DFT results

clean TiN(100), reaction Ru(dmbd)(CO)3 → Ru(dmbd)(CO)2* + CO* (Ru(dmbd)(CO)3 = tricarbonyl(2,3-dimethylbutadiene)ruthenium) at a full inhibitor layer of aniline (bound by aniline → C6H6N* + ½ H2; 4.5 per nm²), less one molecule per cell,, 1.78 nm² supercell by r²SCAN+rVV10 → Bader charge of the reacting Ti atom at the transition state 1.85 e, Bader charge of the reacting Ru atom at the transition state 0.80 e, Bader charge of the reacting C atom at the transition state 0.85 e